First-principles data

Ba2CoTaO6 (space group C2/c) was studied in r²SCAN+U, where its formation enthalpy equals -2.83 eV per atom.

Within r²SCAN+rVV10, Rb4CdI6 (space group Im-3m) is found to have a net magnetic moment μ of 0.00 μB/atom.

Sm3Tl4 (space group R-3) was studied in GGA-PBE, where its density ρ equals 10.50 g cm⁻³, its energy above the convex hull of competing phases equals 1 meV/atom and its electronic DOS g(E_F) equals 0.70 per eV per atom.

Within LAK, NaZnP (space group Pnma) is found to have a volume of 17.8 A^3/atom.

Within r²SCAN+rVV10, MgH2F4 (space group C2/m) is found to have a formation enthalpy of -2.60 eV per atom.

ordered Rb0.5Li2.5Sb (space group R-3m) was studied in r²SCAN, where its incompressibility equals 23 GPa.

Sr2B6O11 (space group C2) was studied in GGA-PBE, where its density ρ equals 3.16 g cm⁻³, its energy above the convex hull of competing phases equals 10 meV/atom and its cohesive energy E_c equals 6.58 eV per atom.

Hg4MnSe5 (space group R3m) was studied in r²SCAN+rVV10, where its volume equals 28.1 A^3/atom.

Within HSE, BaBi2F8 (space group C2/m) is found to have a formation enthalpy of -2.90 eV per atom.

BaBeSi2O6 (space group Cc) was studied in r²SCAN, where its volume equals 12.2 A^3/atom.

Within r²SCAN, TiMn2B4 (space group Immm) is found to have a highest magnetic moment on any atom of 2.35 μ_B, a saturation magnetization of 0.90 T, a magnitude of the spin polarisation of the Fermi-level density of states of 2 % and an energy of the lowest non-ferromagnetic order relative to the ferromagnetic state of 24 meV per magnetic atom.

Within DD-r²SCANH with spin-orbit coupling, NaZnAlN2 (space group P2/m) is found to have a computed bandgap energy of 3.39 eV.